Computed values

optB88-vdW predicts that Hg2SCN (space group P-1) has a ΔEf of 0.2 eV atom⁻¹. r2SCAN predicts that orthorhombic Y3CSb (space group Cmcm, #63) has a ΔEf of -0.8 eV atom⁻¹.